DFT results

rhombohedral CuSn2SeS3 (R-3m)
functional: DFT (r2SCAN)
nearest neighbours (Cu–S): 2.27 Å
nearest neighbours (Cu–Se): 2.55 Å
nearest neighbours (Sn–S): 2.64 Å

monoclinic Y6C2PTe3 (C2/m)
functional: DFT (r2SCAN)
nearest neighbours (Y–C): 2.59 Å
nearest neighbours (Y–P): 2.79 Å
nearest neighbours (Y–Te): 3.02 Å

orthorhombic SnGeS2 (Pmc21)
functional: r2SCAN+rVV10
nearest neighbours (Ge–S): 2.40 Å
nearest neighbours (Sn–S): 2.62 Å

rhombohedral Na2BiGaBr6 (R3)
functional: r2SCAN+rVV10
nearest neighbours (Bi–Br): 2.87 Å
nearest neighbours (Na–Br): 2.91 Å
nearest neighbours (Ga–Br): 3.01 Å

monoclinic Zr3NbBi (C2/m)
functional: DFT (r2SCAN)
nearest neighbours (Nb–Nb): 2.84 Å
nearest neighbours (Zr–Nb): 2.91 Å
nearest neighbours (Zr–Bi): 3.01 Å

siliceous ferrierite (SiO2) (Immm)
functional: DFT (r2SCAN)
nearest neighbours (Si–O): 1.60 Å

triclinic C10H22I2N10NiS2 (P-1)
functional: r2SCAN+rVV10
nearest neighbours (N–H): 1.02 Å
nearest neighbours (C–H): 1.08 Å
nearest neighbours (C–N): 1.29 Å
nearest neighbours (C–S): 1.76 Å
nearest neighbours (Ni–N): 2.05 Å
nearest neighbours (H–I): 2.69 Å

Cs2NaAu2 (C2/c)
functional: DFT (r2SCAN)
nearest neighbours (Au–Au): 2.91 Å
nearest neighbours (Na–Au): 3.08 Å
nearest neighbours (Cs–Au): 3.59 Å

orthorhombic RhCu2Zn3 (Cmmm)
functional: DFT (r2SCAN)
nearest neighbours (Cu–Zn): 2.53 Å
nearest neighbours (Rh–Zn): 2.54 Å

C9H7N3 (P-1)
functional: r2SCAN+rVV10
nearest neighbours (C–H): 1.08 Å
nearest neighbours (C–N): 1.16 Å
nearest neighbours (C–C): 1.38 Å

monoclinic Li2Mg3Cl8 (C2/m)
functional: DFT (r2SCAN)
nearest neighbours (Li–Cl): 2.38 Å
nearest neighbours (Mg–Cl): 2.45 Å

cubic ScCo2Sb (Fm-3m)
functional: DFT (r2SCAN)
nearest neighbours (Co–Sb): 2.68 Å
nearest neighbours (Sc–Co): 2.68 Å